Q: What does PBEsol+D3 give for Na₄H₂O₂BrCl (Pm, no. 6)?
A: The formation energy referenced to the P21/m phases of Na₂HOCl and Na₂HOBr is 3.030 meV per atom.